DFT results

Within optB88-vdW//rev-vdW-DF2, the reaction CH3OH* → CH3* + OH* on Ru(10-15) precovered with 2.4 Me-amd per nm² (1.69 nm² cell, Me-amd: N,N'-dimethylacetamidinate) (remark: the same calculation in rev-vdW-DF2 missed its lab check on clean surfaces' barriers) is found to have an intrinsic activation energy of the surface step, from the adsorbed reactant of 1.45 eV, a reverse activation energy relative to the separately adsorbed products of 2.13 eV and an apparent activation barrier, referenced to the gas-phase reactant of 0.67 eV. cyclo[CH2CH2CH2CH2CH2CH2CH2CH]* + * → cyclo[CH2CH2CH2CH2CH2CH2CHCH]* + H* over Pt(111) was studied in RPBE//rev-vdW-DF2, where its intrinsic activation energy of the surface step, from the adsorbed reactant equals 0.59 eV. the surface step AlH3(N(CH3)3)* → AlH2(N(CH3)3)* + H* on the Al-terminated Ni2Al3(10-11) surface was studied in r²SCAN+rVV10//rev-vdW-DF2 (remark: the same calculation in rev-vdW-DF2 missed its lab check), where its intrinsic activation energy of the surface step, from the adsorbed reactant equals 0.61 eV and its apparent activation barrier, referenced to the gas-phase reactant equals -1.81 eV. Within RPBE//rev-vdW-DF2, SiH3N(CH3)2(ads) → SiH2N(CH3)2(ads) + H(ads) on WSi2(112) (tetragonal, Si termination, Br precoverage 6.4 nm⁻²) (surface cell area 1.24 nm²) (remark: the surface itself rearranges; the layer has a lower arrangement that the search missed; the layer rearranges into a higher form than its reference, and a lower one may exist; DFT didn't follow the whole path; the reactant is unbound in this method, so this means little) is found to have an intrinsic activation energy of the surface step, from the adsorbed reactant of 2.35 eV. Within rev-vdW-DF2, the reaction Ni(dmap)2* → Ni(dmap)* + dmap* on Ni/Si-terminated NiSi(111) precovered with 2.6 N(CH3)2 per nm² (1.54 nm² cell, dmap: 1-dimethylamino-2-propoxide) (remark: this method missed its lab check on clean surfaces' barriers; the layer rearranges into a higher form than its reference, and a lower one may exist) is found to have an intrinsic activation energy of the surface step, from the adsorbed reactant of 0.20 eV. Within RPBE//rev-vdW-DF2, CHCHCCHCH* → CHCHCCHC* + H*, Al/Cu-terminated η2-CuAl(001), axes b < c < a is found to have an intrinsic activation energy of the surface step, from the adsorbed reactant of 2.05 eV. Rh(acac)(CO)2(a) → Rh(CH3C(O)CHC(CH2)O)(CO)2(a) + H(a) over Rh(111) with 3.8 nm⁻² of preadsorbed CO (1.57 nm² cell, acac: acetylacetonate) was studied in rev-vdW-DF2 (remark: this method missed its lab check on clean surfaces' barriers), where its intrinsic activation energy of the surface step, from the adsorbed reactant equals 0.46 eV, its apparent activation barrier, referenced to the gas-phase reactant equals -3.05 eV and its change in apparent activation energy relative to the clean surface, both measured from the gas phase equals -0.12 eV. Ta((CH3)3CNH2)(NH)* → Ta(NH)* + (CH3)3CNH2* on the N-terminated ε-TaN(10-11) surface was studied in rev-vdW-DF2 (remark: this method missed its lab check), where its intrinsic activation energy of the surface step, from the adsorbed reactant equals 1.22 eV.